Simulation summary

According to optB88-vdW//rev-vdW-DF2, the reaction Mo((CH3)3CN)2(N(CH3)2)2* → Mo((CH3)3CN)(N(CH3)2)2* + (CH3)3CN* on Mo(321) precovered with 1.8 (CH3)3CN per nm² (A = 1.67 nm²) (remark: the same calculation in rev-vdW-DF2 missed its lab check on clean surfaces' barriers; it may split as it lands) has a reaction barrier measured from the adsorbed reactant of 0.61 eV. According to rev-vdW-DF2, the conversion of adsorbed Ru(cymene)(chd) into adsorbed Ru(cyclo[C(CH(CH<sub>3</sub>)<sub>2</sub>)CHCHC(CH<sub>2</sub>)CHCH])(chd) and adsorbed H on Ru(0001) precovered with 5.7 CO per square nanometre (1.59 nm² cell, chd: 1,3-cyclohexadiene, cymene: p-cymene) (remark: this method missed its lab check on clean surfaces' barriers) has a reaction barrier measured from the adsorbed reactant of 0.45 eV and a transition-state energy relative to that on the clean surface, both referenced to the gas phase of -0.13 eV. At the RPBE//rev-vdW-DF2 level, the reaction Ir(CH2CHCH2)(CO)3* → Ir(CH2CHCH)(CO)3* + H* on Ir(111) precovered with 5.6 CO per nm² (1.61 nm² cell) (remark: a bond is so stretched that an adsorbate may be little more than its pieces; a ligand is bound by another atom than usual; an adsorbed state may be short-lived; the barrier may be far too high, as the path may not begin at the reactant's lowest pose) shows a reaction barrier measured from the adsorbed reactant of 1.14 eV. According to RPBE//rev-vdW-DF2, the reaction chd* → cyclo[CH2CHCHCHCHCH]* + H* on Rh(111) precovered with 1.9 (EtCp) per nm² (1.57 nm² cell, chd: 1,3-cyclohexadiene) has a reaction barrier measured from the adsorbed reactant of 0.62 eV.